| Formula | Space group | Theory | Remark | net spin moment [μB/atom] |
|---|---|---|---|---|
| MgZnSeS | P3m1 | r2SCAN | - | 0.00 |
| NdAgPb | P6₃mc | PBE | 4f moments left out | 0.00 |
| KBaHgBi | P4/nmm | r2SCAN | - | 0.00 |
| RbCuS | P63/mmc | r2SCAN | - | 0.00 |
| RbCdHfF7 | Cmcm | r2SCAN+rVV10 | - | 0.00 |
| KLaTcO₄ | C2/m | r2SCAN | - | 0.00 |
| ScIr₅Zn₄ | C2/m | r2SCAN | - | 0.00 |
| Mg₃Hf₂Nb₂S₈ | Cm | r2SCAN | - | 0.00 |
| Na2Pd2PtS4 | Immm | r2SCAN+rVV10 | - | 0.00 |
| Cs2TlVS4 | I-42m | PBE | - | 0.00 |
| Mn₃VO₄ | Pm3̄m | r2SCAN+U | - | 0.00 |
| ScNbNi₂Sn₂ | I4̄2d | PBE | - | 0.00 |
| MgNi₂O₄ | I4₁/amd | r2SCAN+U | - | 0.29 |
| Ba2BiNbO6 | Cmc21 | PBE | - | 0.00 |
| CeIrPtB | P3212 | PBE | - | 0.12 |
| Gd2SiS | I41/amd | r2SCAN | - | 0.00 |
| La₂NiGe₃ | Fmmm | r2SCAN | - | 0.00 |
| Tc₃O₈Cl₂ | C2/m | r2SCAN+rVV10 | - | 0.00 |
| Cu₅Te₂ | R3̄m | rev-vdW-DF2 | - | 0.00 |
| Cs2CoPdF6 | Fm-3m | r2SCAN+U | - | 0.10 |
| Ti₆P₂N | C2/m | r2SCAN | - | 0.00 |
| LiY₂B₆ | P6/mmm | r2SCAN | - | 0.00 |
| HfOS | R3m | PBE | - | 0.00 |
| BaRu₃Sn₆ | Cmcm | r2SCAN | - | 0.00 |